Computed values

| Compound | Symmetry | Case | Method | Remark | Result |
|---|---|---|---|---|---|
| WCl6 adsorbed on fluorinated α-Al2O3(0001), with 15.3 bridging F per nm² | - | coverage 0.73 per nm², intact | HSE06-D3//r2SCAN+rVV10 | not checked against measurements | E_slab+ads − E_slab − E_ads,free -0.56 eV |
| cubic intermetallic Cu2ScAl | Fm-3m | - | RPBE + Boltzmann transport with electron-phonon scattering | the same calculation in r2SCAN missed its lab check | phonon-limited electrical resistivity at 295 K 14.9 uOhm cm; phonon-limited electron mean free path at 295 K, calculated as ρλ divided by the phonon-limited resistivity 8.41 nm |
| decomposition of the RhCl adsorbate to Rh and Cl adatoms on rhodium (211) | - | - | rev-vdW-DF2 | - | r(Rh···Cl) of the scissile bond in the transition structure 2.63 angstrom; absolute value of the transition-state imaginary frequency, frozen slab 82 cm-1; net Bader charge of the adsorbate at the transition state -0.32 e; zero-point energy correction to the forward activation energy -0.01 eV |
| P21/c-phase Hf0.5Zr0.5O2 doped with aluminum (6.25% of cations), with oxygen vacancies on 1.56% of oxygen sites for charge compensation and on another 3.12% without compensation | - | stress-free, Hf15Zr15Al2O61 SQS supercell, one configuration | r2SCAN+rVV10 | - | average Born effective charge of Al 3.36 e; average Born effective charge of Hf 5.10 e; average Born effective charge of Zr 5.02 e; average Born effective charge of O -2.60 e |
| H_i defect in amorphous In-Ga oxide, cation ratio In:Ga = 1:2 | - | averaged across samples, EF at the CBM, relative to half the H2 energy | DFT-r2SCAN | a learned potential made the glass; the activation energy is too high, to judge by measurements | E_f + Em (lowest formation energy, long-range migration barrier), q = +1 0.37 eV |
| monoclinic HfO2 | P21/c | interstitial Ag, in the lowest form on its migration path | DFT-PBEsol | a rival form or path lies close; not checked against measurements | relaxation volume in charge state +1 with the Fermi level at the valence band maximum 11.0 Å³; charge-state +1 relaxation volume, Fermi level pinned to the conduction band edge 12.5 Å³ |
| ZrO2 in space group Pca2₁ (No. 29) | - | (001)-oriented layer strained biaxially by +1%, whole-crystal polarization flip where former spacer layers turn polar and former polar layers turn into spacers | r2SCAN+rVV10 | - | mean anion–cation relative displacement 0.555 angstrom; effective charge of an anion over its travel -1.93 e |
| amorphous InGaZnO4 with a low mass density of 5.53 g cm⁻³ | - | O atom (bonded to 2 In and 1 Zn; 3.57 Å from the defect) at an O vacancy (charge 0; the missing O was bonded to 2 Ga and 3 Zn; nearest metals Zn at 1.7 Å, Ga at 1.7 Å, Ga at 2.3 Å, Zn at 2.4 Å and Zn at 2.5 Å) | HSE06 on r2SCAN geometries | such values missed their lab check; a learned potential made the glass | ¹⁷O QCC (C_Q) 5.38 MHz |
| hexafluorobutadiene adsorbed on a free sheet of graphene | - | coverage 0.77 per nm², intact | r2SCAN+rVV10 | not checked against measurements | E_slab+ads − E_slab − E_ads,free -0.49 eV |
| [1-100]-tilt (22-43) symmetric grain boundary in hexagonal close-packed osmium | - | - | DFT-r2SCAN | not checked against measurements | Griffith work of fracture to the crystal's plain, relaxed surfaces 5.72 J m⁻²; single-crystal cleavage work parallel to the boundary planes 8.40 J m⁻² |
| cassiterite (SnO2) | - | indium-fluorine pair (In_Sn–F_O), net charge 0 e | DFT-r2SCAN | - | Bader atomic charge at a single O site (distance to defect centre: 2.1 Å) -1.27 e; mean Bader charge on 2 O atoms at 2.3 Å from the defect centre -1.27 e; Bader atomic charge at a single O site (distance to defect centre: 2.6 Å) -1.28 e; Bader atomic charge at a single Sn site (distance to defect centre: 2.6 Å) 2.58 e; Bader atomic charge at a single Sn site (distance to defect centre: 3.0 Å) 2.58 e; mean Bader charge on 2 O atoms at 3.1 Å from the defect centre -1.28 e |
| gas-phase reaction Si(NMe2)(OiPr)3 → Si(NMe2)(OiPr)2 + OiPr | - | - | PBE0-D3(BJ) | - | interatomic distance from silicon to the oxygen atom of the leaving ligand in the reactant 1.635 angstrom; total Mayer-Wiberg bond order to the leaving ligand 0.76; inverse compliance constant of the breaking bond 466 N/m; Bader charge of the leaving ligand in the reactant -0.83 e; ΔE_elec for dissociation into unrelaxed fragments 520 kJ/mol |